DFT results

F on N's site with added H near the interface of Al2O3 on GaN(0001), depth 6.2 Å in the GaN, Ga-polar (0001) face against Al2O3, interface 1
functional: HSE06
remark: one site in one model; a metastable level; its depth differs with its charge; this method missed its lab check
transition level above valence band of GaN (+3/+2): 2.53 eV
transition level above valence band of GaN (+2/+1): 0.15 eV

F-decorated V_N near the interface between Si3N4 and the polar GaN surfaces, depth 6.0 Å in the GaN, N-polar (000-1) face against Si3N4, interface 2
functional: r2SCAN
remark: one site in one model; a metastable level in HSE06; the same calculation in HSE06 missed its lab check
transition level above valence band of GaN (+2/+1): 2.28 eV
transition level above valence band of GaN (+1/0): 1.76 eV

vacancy on the Ga site near the interface of SiO2 and GaN (1-100), 4.3 Å deep in GaN, measured from interface 2, 4-fold coordinated by N
functional: HISS
remark: one site in one model; a metastable level in HSE06; the defect moves or rebonds away from this site; not converged with the cell's size; the same calculation in HSE06 missed its lab check
transition level above valence band of GaN (+3/+2): 1.57 eV
transition level above valence band of GaN (+2/+1): 1.32 eV